At the LAK + Landauer transport level, the (011) twin interface in MnP-type NiSi (remark: the same calculation in r2SCAN missed its lab check on pure metals' clean boundaries) shows an AR of 1.88 fΩ m², a ⟨R⟩, average electron reflection probability of 51.3 % and a Landauer conductance per unit area of 0.2724 ×10¹⁵ S/m². At the PBEsol + Landauer transport level, the (10-14)[1-210] symmetric tilt GB in hcp Ti (remark: the same calculation in r2SCAN missed its lab check; its magnetic state is unsure) shows an AR of 2.24 fΩ m², a ⟨R⟩, average electron reflection probability of 61.1 % and a Landauer conductance per unit area of 0.2732 ×10¹⁵ S/m². At the PBEsol + SOC + Landauer transport level, the bcc W(110) / 3 atomic planes of N-terminated rock-salt TiN(111) / fcc Cu(111) junction (stacking sequence from the bottom, 10:9:12 surface-cell match, coherency strain at most 2.2%, relative azimuthal rotation of close-packed rows between neighbours 0° then 29°) (remark: the same calculation in r2SCAN missed its lab check on sharp joins of pure metals; an idealized interface) shows an AR of 6.27 fΩ m², a mean electron reflectance for upward incidence from the lower W of 82.7 %, an average electron reflection coefficient, incident from the top Cu of 87.8 % and a Landauer conductance per unit area of 0.1360 ×10¹⁵ S/m². According to PBEsol + Landauer transport, the MnP-type PtSi(010) / 7.5 Cl atoms per nm² / MnP-type PtSi(010) junction (listed from the bottom up, close-packed rows parallel) (remark: the same calculation in r2SCAN missed its lab check on sharp joins of pure metals; an idealized interface; a lower structure may exist) has an AR of 11.2 fΩ m², a ⟨R⟩, average electron reflection probability of 82.9 % and a Landauer conductance per unit area of 0.07411 ×10¹⁵ S/m².